DFT results

r2SCAN+U predicts that In2Cr3O8 (space group C2/m) has an electrons per atom (filled shells, In 5s) of 0.6, a band centre from the Fermi level (filled shells, In 5s) of -5.87 eV, an electrons per atom (filled shells, In 5p) of 0.7, a band centre from the Fermi level (filled shells, In 5p) of -4.49 eV, an electrons per atom (filled shells, Cr 3d) of 4.0 and a band centre from the Fermi level (filled shells, Cr 3d) of -2.59 eV. r²SCAN gives HfZr2Ni4Bi2Sb2 (space group No. 121) an electrons per atom (filled shells, Hf 5d) of 3.1, a band centre from the valence band top (filled shells, Hf 5d) of -2.36 eV, an electrons per atom (filled shells, Zr 4d) of 3.2, a band centre from the valence band top (filled shells, Zr 4d) of -2.42 eV, an electrons per atom (filled shells, Ni 3d) of 8.9 and a band centre from the valence band top (filled shells, Ni 3d) of -2.03 eV. r²SCAN predicts that Ta2Nb2Ru (space group No. 139) has an electrons per atom (filled shells, Ta 5d) of 3.8, a band centre from the Fermi level (filled shells, Ta 5d) of -2.50 eV, an electrons per atom (filled shells, Nb 4d) of 4.3, a band centre from the Fermi level (filled shells, Nb 4d) of -1.87 eV, an electrons per atom (filled shells, Ru 4d) of 7.3 and a band centre from the Fermi level (filled shells, Ru 4d) of -3.19 eV. r2SCAN+rVV10 gives K3Y2SbTe6 (space group C2/m) an electrons per atom (filled shells, K 3p) of 6.0, a band centre from the valence band top (filled shells, K 3p) of -13.74 eV, an electrons per atom (filled shells, Y 4d) of 1.8, an electrons per atom (filled shells, Sb 5s) of 2.0, a band centre from the valence band top (filled shells, Sb 5s) of -8.18 eV and an electrons per atom (filled shells, Sb 5p) of 2.5. r²SCAN gives Ba3Zn2Ga9 (space group No. 71) an electrons per atom (filled shells, Ga 4p) of 2.4 and a band centre from the Fermi level (filled shells, Ga 4p) of -2.84 eV. r²SCAN predicts that Sc5Mg2Hf (space group I4/mmm) has an electrons per atom (filled shells, Sc 3d) of 1.9, a band centre from the Fermi level (filled shells, Sc 3d) of -0.87 eV, an electrons per atom (filled shells, Hf 5d) of 3.3 and a band centre from the Fermi level (filled shells, Hf 5d) of -0.84 eV. r2SCAN+U gives RbVO(PO4) (space group No. 19) an electrons per atom (filled shells, Rb 4p) of 6.0, a band centre from the valence band top (filled shells, Rb 4p) of -9.41 eV, an electrons per atom (filled shells, V 3d) of 3.1, a band centre from the valence band top (filled shells, V 3d) of -3.09 eV, an electrons per atom (filled shells, P 3p) of 1.0 and a band centre from the valence band top (filled shells, P 3p) of -6.40 eV. r2SCAN+U+rVV10 predicts that Sr2VCl6 (space group No. 14) has an electrons per atom (filled shells, V 3d) of 3.7, a band centre from the valence band top (filled shells, V 3d) of -1.01 eV, an electrons per atom (filled shells, Cl 3p) of 5.7 and a band centre from the valence band top (filled shells, Cl 3p) of -3.65 eV. r2SCAN+U predicts that KNaFeO3 (space group No. 15) has an electrons per atom (filled shells, K 3p) of 6.0, a band centre from the valence band top (filled shells, K 3p) of -12.02 eV, an electrons per atom (filled shells, Fe 3d) of 5.7, a band centre from the valence band top (filled shells, Fe 3d) of -5.01 eV, an electrons per atom (filled shells, O 2p) of 5.1 and a band centre from the valence band top (filled shells, O 2p) of -2.15 eV. r2SCAN+rVV10 gives C12H14N2O3S3 (space group No. 2) an electrons per atom (filled shells, C 2p) of 2.8, a band centre from the valence band top (filled shells, C 2p) of -5.63 eV, an electrons per atom (filled shells, H 1s) of 0.7, a band centre from the valence band top (filled shells, H 1s) of -5.76 eV, an electrons per atom (filled shells, O 2p) of 4.5 and a band centre from the valence band top (filled shells, O 2p) of -5.03 eV. r2SCAN+U predicts that Rb2CuNiO4 (space group No. 43) has an electrons per atom (filled shells, Rb 4p) of 6.0, a band centre from the valence band top (filled shells, Rb 4p) of -10.43 eV, an electrons per atom (filled shells, Cu 3d) of 9.0, a band centre from the valence band top (filled shells, Cu 3d) of -4.47 eV, an electrons per atom (filled shells, Ni 3d) of 8.0 and a band centre from the valence band top (filled shells, Ni 3d) of -3.42 eV. r²SCAN predicts that V2WMoC3 (space group No. 8) has an electrons per atom (filled shells, V 3d) of 3.8, a band centre from the Fermi level (filled shells, V 3d) of -3.49 eV, an electrons per atom (filled shells, W 5d) of 4.8, a band centre from the Fermi level (filled shells, W 5d) of -4.18 eV, an electrons per atom (filled shells, Mo 4d) of 5.1 and a band centre from the Fermi level (filled shells, Mo 4d) of -3.86 eV. r²SCAN predicts that Mg14HfSn (space group No. 38) has an electrons per atom (filled shells, Hf 5d) of 3.8, a band centre from the Fermi level (filled shells, Hf 5d) of -1.46 eV, an electrons per atom (filled shells, Sn 5s) of 1.7, a band centre from the Fermi level (filled shells, Sn 5s) of -7.82 eV, an electrons per atom (filled shells, Sn 5p) of 3.9 and a band centre from the Fermi level (filled shells, Sn 5p) of -3.12 eV. r²SCAN predicts that CaCo4Ga8 (space group No. 139) has an electrons per atom (filled shells, Co 3d) of 7.9, a band centre from the Fermi level (filled shells, Co 3d) of -1.96 eV, an electrons per atom (filled shells, Ga 4s) of 1.1, a band centre from the Fermi level (filled shells, Ga 4s) of -6.95 eV, an electrons per atom (filled shells, Ga 4p) of 2.3 and a band centre from the Fermi level (filled shells, Ga 4p) of -4.14 eV. r²SCAN predicts that RaSrBiCmO6 (space group No. 2) has an electrons per atom (filled shells, Bi 6s) of 1.0, a band centre from the valence band top (filled shells, Bi 6s) of -9.33 eV, an electrons per atom (filled shells, Bi 6p) of 1.2, a band centre from the valence band top (filled shells, Bi 6p) of -4.70 eV, an electrons per atom (filled shells, Cm 6d) of 1.4 and a band centre from the valence band top (filled shells, Cm 6d) of -3.31 eV. r²SCAN gives LaNiIr2 (space group No. 166) an electrons per atom (filled shells, La 5d) of 2.3, a band centre from the Fermi level (filled shells, La 5d) of -2.97 eV, an electrons per atom (filled shells, La 4f) of 0.3, a band centre from the Fermi level (filled shells, La 4f) of -1.92 eV, an electrons per atom (filled shells, Ni 3d) of 8.8 and a band centre from the Fermi level (filled shells, Ni 3d) of -1.79 eV.